First-principles data

Compound, Symmetry, Functional, Result
Cd2OS, "I-42d, tetragonal", r2SCAN, D_calc 5.59 g/cc; E_hull (compound itself excluded from the hull) 72 meV/atom; cohesive energy (E_coh) 2.95 eV per atom
Ba-Cu-Ga compound BaCuGa2, "Cmcm, orthorhombic", r2SCAN+rVV10, D_calc 6.30 g/cc; E_hull (compound itself excluded from the hull) 19 meV/atom; cohesive energy (E_coh) 3.52 eV per atom; DOS at EF 0.41 per eV per atom